DFT results

crystal  case  functional  remark  log10 k_−1 (k_−1 in s⁻¹, reverse step, ZPE-corrected) at 125 °C  log10 k_−1 (k_−1 in s⁻¹, reverse step, ZPE-corrected) at 400 °C
threefold-coordinated As with a dangling bond, bonded to one As, one Ga and one In, near the interface of Al<sub>2</sub>O<sub>3</sub> on the As-terminated In<sub>0.5</sub>Ga<sub>0.5</sub>As(001) surface  1.3 Å into the In0.5Ga0.5As from interface 1, the upper As-terminated (001) face of In0.5Ga0.5As against Al2O3, total charge 0, reaction: As-H → bare As + H on a nearby anion  HISS + transition-state theory with a kT/h prefactor  one path at one site in one model; the products have a lower arrangement; not checked against measurements  9.4  11.1
O vacancy near the polar 4H-SiC/SiO<sub>2</sub> interfaces (model 3)  1.9 Å into the amorphous SiO2 from interface 1, the Si face, (0001), of 4H-SiC against SiO2, total charge 0, reaction: Si-Si + H2 → Si-H + H-Si  r2SCAN+rVV10 + transition-state theory with a kT/h prefactor  one path at one site in one model; not checked against measurements  -18.5  -5.4
O vacancy in the near-interface region of La-doped HfO<sub>2</sub>/SiO<sub>2</sub> on Si(001)  4.8 Å into the amorphous HfO2 from interface 2, the first interface of SiO2 with HfO2, total charge 0, reaction: the O vacancy + H2 → 2 H on its cations  RPBE + transition-state theory with a kT/h prefactor  one path at one site in one model; not checked against measurements  -13.8  -2.6
a Si dangling bond (backed by three O) near the interface of SiO2 on Si0.75Ge0.25(001) strained to Si  3.6 Å into the amorphous SiO2 from interface 2, total charge 0, reaction: Si-H + NH3 → Si-NH2 + H2  r2SCAN+rVV10 + transition-state theory with a kT/h prefactor  one path at one site in one model; the products have a lower arrangement; not checked against measurements  -8.6  0.4
regular Si-Si bond near the SiO<sub>2</sub>/Si(001) interface (model 2)  1.9 Å into the Si from interface 1, total charge 0, reaction: Si-Si + NH3 → Si-NH2 + H-Si  r2SCAN+rVV10 + transition-state theory with a kT/h prefactor  one path at one site in one model; an end point may not be fully relaxed; more than one step, with one saddle converged; not checked against measurements  -11.0  -1.0